DFT results

* amorphous 4:1:1 indium-gallium-zinc oxide, In atom (neighbours O at 2.14, 2.14, 2.16, 2.22 and 2.25 Å; nearest metal In at 3.16 Å; 7.15 Å from the defect) at an O vacancy holding one H (charge 0; as H on metal; the missing O was bonded to 3 In and 1 Zn; nearest metals Zn at 1.6 Å, In at 2.1 Å, In at 2.2 Å, In at 3.6 Å and In at 3.6 Å): HSE06 on r²SCAN geometries (remark: not checked against measurements; a learned potential made the glass; this method's Ga and In couplings were 30 to 70% too small in two measured radicals; the isotropic part lacks core polarization; this form is never the stable one in HSE06) isotropic hyperfine constant A_iso of ¹¹⁵In 37.8 MHz, principal ¹¹⁵In hyperfine coupling constant of least magnitude 36.2 MHz, A_mid(¹¹⁵In) (hyperfine principal value of intermediate magnitude) 36.6 MHz, ¹¹⁵In A-tensor principal value (largest by absolute value) 40.7 MHz
* amorphous 1:3:6 indium-gallium-zinc oxide, In atom (bonded to 6 O at 2.08 to 2.31 Å), undefected host, quenched structure no. 2: LAK on r²SCAN geometries (remark: such values missed their lab check, which had only other elements; a learned potential made the glass) indium-115 quadrupolar coupling C_Q 168 MHz
* Ca–Rb pair (neutral atoms, isolated), lowest electronic state found, unrestricted calculation: scalar-relativistic r²SCAN number of spin-up minus spin-down electrons with the atoms 3.25 Å apart 1, number of spin-up minus spin-down electrons with the atoms 3.5 Å apart 1, number of spin-up minus spin-down electrons with the atoms 3.75 Å apart 1
* Si0.5Ge0.5(100) (2×1) reconstruction with one Cl on each atom of the dimers, etch step (*Si)GeCl3 + *Si-Cl → *Si-*Si + GeCl4(g), where the two that stay were already bonded before the step (GeCl4 leaving, with a neighbour's Cl; once the site has reacted with 2 Cl2), initial first coordination shell of one Ge: Cl at 2.17, 2.17, 2.17 Å and Si at 2.52 Å, in-plane cell area 1.22 nm²: HSE06-D3(BJ)//r²SCAN+rVV10 (remark: not checked against measurements; includes the strain of a crowded layer; one random arrangement of the alloy) reaction energy to the separated products, at the best site found 0.41 eV, reaction energy with the products still adsorbed 0.02 eV
* zinc-blende GaN co-doped with 4.17% Zn on the cation sublattice and 4.17% O on the anion sublattice, zero external stress, random alloy modelled by one Ga46Zn2N46O2 SQS: r2SCAN (remark: not checked against measurements) a 4.503 Å
* MoO2Br2* + Al* -> MoO2Br* + AlBr* on Mo (111): RPBE//rev-vdW-DF2 (remark: this method puts whole depositions too far uphill) reaction energy relative to isolated adsorbed species, without coadsorbate interactions -0.31 eV
* the reaction AlH2(N(CH3)3)* → AlH(N(CH3)3)* + H* on Al/Sc-terminated Al3Sc(111): harmonic transition-state theory on rev-vdW-DF2 (remark: this method missed its lab check on barriers) log10 k_fwd (s⁻¹) at 200 °C 9.3, log10 k_fwd (s⁻¹) at 300 °C 10.0, log10 k_fwd (s⁻¹) at 400 °C 10.4, log10(k_rev/s⁻¹) at 300 °C, per site at unit coverages 9.7
* Zn-substituted m-phase Hf0.5Zr0.5O2 (P21/c) with a Zn cation fraction of 3.12% and a compensating O-vacancy fraction of 1.56%, Zr16Hf15ZnO63 SQS supercell, one configuration, matched to the polar phase's (001) plane at +2% biaxial strain, own lowest-energy orientation: r2SCAN (remark: not checked against measurements) one third of the trace of the static dielectric tensor at fixed strain 18.7, out-of-plane static dielectric constant at constant strain, long and twofold axes lying in the film plane 20.9, mean high-frequency relative permittivity 4.65, smallest principal component of the clamped static dielectric tensor 15.9, intermediate principal static dielectric constant at constant strain 19.2, greatest principal value of the static relative permittivity tensor at zero strain change 21.0
* HfSiO4 [I41/amd], vacancy of Hf, in its lowest form at each charge: r2SCAN (remark: a doubtful state; not checked against measurements) P_min (q = -4, E_F at VBM), lowest principal value of the elastic dipole tensor P_ij (P > 0 for expansion) 17.1 eV, P_2 (principal elastic dipole components ordered P_1 ≤ P_2 ≤ P_3, positive = expansive), q = -4, E_F = E_VBM 17.1 eV, maximum eigenvalue of the elastic dipole tensor P_ij for q = -4 and E_F = E_VBM (positive = expansive) 26.7 eV
* the gas-phase reaction Si(NMe2)3(NiPr2) → SiH(NMe2)3 + iPrN=CMe2: PBE0-D3(BJ) (remark: not checked against measurements) ΔH_298K for the reaction 124.0 kJ/mol, reaction entropy change at 298 K, 1 bar 226 J/(mol K)
* a-SiO2 (4.1 OH/nm²), tetraisopropoxohafnium adsorbed on a full inhibitor layer of bis(dimethylamino)dimethylsilane (bound by SiMe2(NMe2)2 + H* → SiC4H12N* + C2H7N; 2.1 per nm²), 1.45 nm² surface unit cell: r²SCAN+rVV10 (remark: not checked against measurements; one patch of a glass that a learned potential made; the slab has a lower form) molecular adsorption energy, E(surface + molecule) − E(surface) − E(molecule) -1.13 eV
* CH2CH2I* on W(110): RPBE//rev-vdW-DF2 (remark: the same calculation in rev-vdW-DF2 missed its lab check; some starts fell apart, so it may be short-lived) energy of formation from CH4(g), HI(g) and H2(g) 1.41 eV
* amorphous Ga-Zn oxide (Ga:Zn = 5:1), O vacancy holding one H (charge 0; with one electron trapped on metals): r2SCAN (remark: not checked against measurements; a learned potential made the glass; such forms are almost never the stable ones; some sites may ionize in a larger cell; some sites aren't minima in HSE06) site-averaged root-mean-square width of the overall ESR hyperfine envelope from In, Ga and H nuclei (21 sites) 93.8 mT, square root of the second central moment of the full In, Ga and H EPR hyperfine pattern, minimum over 21 sites 43.8 mT, σ of the entire EPR pattern (In, Ga and H hfs), max of 21 sites 191.3 mT, standard deviation (1σ) across 21 sites of the overall rms ESR linewidth from In, Ga and H hyperfine coupling 42.5 mT
* ligand redistribution SiCl4(g) + SiH4(g) → SiHCl3(g) + SiH3Cl(g): ωB97X-D3(BJ) r(Si–Cl) of the reacting bond in the first reactant 2.02 Å, Mayer bond order in reactant 1 of the Si–Cl bond involved in the reaction 1.25, atomic charge of Si in the first reactant from Hirshfeld population analysis 0.34 e, Si–H bond length (reacting bond, second reactant) 1.48 Å, Si-H Mayer BO (reacting bond, reactant 2) 0.96, Hirshfeld charge on Si in the second reactant 0.29 e
* dissociation of adsorbed SiHF3 into adsorbed SiHF2 and F on Si/Ti-terminated C54 TiSi2(131) (a < b < c setting): harmonic transition-state theory on r²SCAN+rVV10//rev-vdW-DF2 (remark: the same calculation in rev-vdW-DF2 missed its lab check on barriers; the barrier may be too low, as DFT didn't follow the whole path) log10 k_fwd (s⁻¹) at 200 °C 11.9, log10 k_fwd (s⁻¹) at 300 °C 12.0, log10 k_fwd (s⁻¹) at 400 °C 12.1, log10(k_rev/s⁻¹) at 300 °C, per site at unit coverages 4.5, log10 of the reactive sticking coefficient at 300 °C 0.0
* 4H-SiC [P63mc], complex formed by Al replacing Si and a missing C atom, 4H polytype, charge -2, spin 1/2, on the hexagonal site of Si and the quasi-cubic site of C, about Cs symmetry, nucleus: Si with 3 C at 1.90 to 1.94 Å, with the most spin, mean of 2 alike: HSE06 (remark: the isotropic part lacks core polarization) smallest-magnitude principal value of the ²⁹Si hyperfine tensor -313 MHz, median-magnitude eigenvalue of A(²⁹Si) -319 MHz, silicon-29 hyperfine interaction along the principal axis of strongest coupling -408 MHz